First-principles data

| Crystal | Space group | System | Functional | Calculated band-gap energy [eV] |
|---|---|---|---|---|
| 1T-VS2 | P-3m1 | +3.38% shear strain between [11-20] and [0001] | optB86b-vdW | 0.00 |